First-principles data

Calculations on neutral Va_V in magnesium vanadium oxide MgVO2 (C2/m) (supercell size: 32 atoms) with HSE06 yield a calculated widest band gap in the vicinity of the Fermi level of 0.963 eV, a calculated ε(lowest unoccupied) − ε(highest occupied) of 0.000 eV, a total spin magnetic moment of the cell of 3 μ_B and a largest local magnetic moment (spin contribution) of 2.564 μ_B.
Calculations on the (111) surface of Rb2OsF6 (Fm-3m) (14.9 Å film) with HSE12 yield a total magnetic moment per atom of 0.22 μ_B/atom.
With r2SCAN+D3(BJ), we obtain for P_O (site 1 of 4) in hafnium tin oxide Hf3SnO8 (P2) (sublattice concentration 1/16) a total spin magnetic moment of the cell of 1 μ_B and a largest local magnetic moment (spin contribution) of 0.195 μ_B.
Calculations on Hg2SiS4 (I-42m) with HSEsol yield a calculated Eg^dir of 2.274 eV.
Calculations on neutral Y_Ca in CaYAgIn intermetallic (F-43m) (supercell size: 32 atoms) with r2SCAN yield an average nearest-neighbor outward relaxation at the defect site of -0.050 Å and a greatest distance moved by any host atom of 0.076 Å.
Calculations on the (110) facet of Pb3SSeTe (P21/m) (7.7 Å slab) with sX-LDA yield a calculated bandgap of 1.52 eV.
With r2SCAN+D3(BJ)-ATM, we obtain for Ba_Rb in RbCN5O2 (P1) (sublattice concentration 1/4) (remark: doubtful: it includes the strain energy of another functional's geometry) a substitution energy E_sub of -2.39 eV.
With MACE-MPA-0 (machine-learned potential), we obtain for the molybdenum vanadium sulfide MoVS4 (Cm) (remark: doubtful: it includes the strain energy of another functional's geometry) a heat of formation of -0.83 eV atom⁻¹.
Calculations on Pd9PtAl4 intermetallic (P1) (closely spaced dopants) with PBEsol yield an average DOS within approximately ±0.4 eV of the Fermi level of 0.376 states/eV per atom.
With SevenNet-0 (machine-learned potential), we obtain for the (100) facet of cerium rhodium germanide CeRh2Ge2 (I4/mmm) (4.1 Å slab) a surface energy γ of 1.13 J/m^2.
With PBEsol, we obtain for the (010) facet of arsenopyrite-type FeAsSe (5.8 Å slab) a surface energy γ of 1.29 J/m^2.
With WC, we obtain for the (10-10) facet of AlGeO3 (P-31m) (16.8 Å slab) an ionization energy of 6.60 eV.
With HSE06+D3, we obtain for a freestanding sheet of magnesium molybdenum fluoride MgMoF6 (C2/m) (2 ML) a cleaving energy of 0.23 J/m^2.
With r2SCAN, we obtain for the copper bismuth oxide CuBi3O6 (P2/m) a unit-cell edge length a of 3.979 Å, a lattice parameter b of 5.561 Å and a unit cell dimension c of 6.758 Å.
With AM05, we obtain for Br_S in TaNb4Se2S2 (C2/m) (sublattice concentration 1/6) an average DOS within approximately ±0.4 eV of the Fermi level of 0.552 states/eV per atom.
With HSE12, we obtain for neutral Mg_In in Mg9In4 intermetallic (I4/m) (supercell size: 39 atoms) an average DOS within approximately ±0.4 eV of the Fermi level of 0.325 states/eV per atom.